DFT results

| Formula | Symmetry | Case | Theory | Remark | Surface energy σ [J m⁻²] |
|---|---|---|---|---|---|
| (111)-oriented Al$_{2}$B$_{2}$CoMn$_{2}$ surface | Cmmm | - | DFT (r2SCAN) | - | 2.12 |
| (110)-oriented antiperovskite AlCEr$_{3}$ surface | - | - | DFT (r2SCAN) | - | 1.48 |
| HfRh3B | Pm-3m | (221) surface | DFT (r2SCAN) | - | 2.41 |
| (001)-oriented NiO$_{9}$S$_{3}$ surface | Cc | - | r²SCAN+U | may be polar | 0.37 |
| (11$\bar{1}$)-oriented BaCaFeN$_{2}$ surface | C2/m | - | DFT (r2SCAN) | - | 0.65 |
| (211)-oriented B$_{2}$O$_{5}$Pb$_{2}$ surface | P2$_{1}$/c | - | r²SCAN+rVV10 | perhaps lowered by a distortion | 0.44 |
| (311)-oriented BaLa$_{2}$O$_{4}$ surface | Fd$\bar{3}$m | - | DFT (r2SCAN) | - | 0.83 |
| Y4InN3 | P63/mmc | (21-30) surface | DFT (r2SCAN) | - | 1.46 |
| (10$\bar{1}$3)-oriented Co$_{3}$InSn$_{2}$ surface | P6/mmm | - | r²SCAN+rVV10 | - | 1.57 |
| (0001)-oriented As$_{2}$InTe$_{4}$ surface | R$\bar{3}$m | - | r²SCAN+rVV10 | - | 0.19 |
| LuTiTaO6 | P21/c | (131) surface | DFT (r2SCAN) | - | 1.23 |
| (013)-oriented Co$_{2}$MgNi$_{2}$Y surface | Imm2 | - | DFT (r2SCAN) | - | 1.77 |
| P | P-1 | (10-2) surface | r²SCAN+rVV10 | - | 0.13 |
| (001)-oriented LiRu$_{2}$Sc$_{3}$ surface | P4/mmm | - | DFT (r2SCAN) | - | 0.56 |
| Sc3TaOs4 | Im-3m | (100) surface | DFT (r2SCAN) | - | 2.79 |
| (010)-oriented CdCsCuS$_{2}$ surface | Cmme | - | DFT (r2SCAN) | - | 0.26 |
| Lu3NiRhIn4 | P-6 | (20-21) surface, no spin | r²SCAN+rVV10 | - | 1.52 |
| (110)-oriented BaN$_{3}$W surface | C2/m | - | DFT (r2SCAN) | - | 0.66 |
| V3S | I-42m | (110) surface | DFT (r2SCAN) | - | 1.75 |
| (11$\bar{1}$)-oriented O$_{12}$P$_{2}$SScTa surface | Cc | - | DFT (r2SCAN) | may be polar | 0.89 |
| Cr8Re | I4/mmm | (301) surface | DFT (r2SCAN) | - | 2.80 |
| (103)-oriented stannite Cu$_{2}$HgSiTe$_{4}$ surface | I$\bar{4}$2m | - | r²SCAN+rVV10 | - | 0.53 |
| (101)-oriented Bi$_{2}$SiZn surface | I$\bar{4}$2d | - | r²SCAN+rVV10 | - | 0.65 |
| (100)-oriented HfRh$_{2}$Sc surface | I4/mmm | - | DFT (r2SCAN) | - | 1.61 |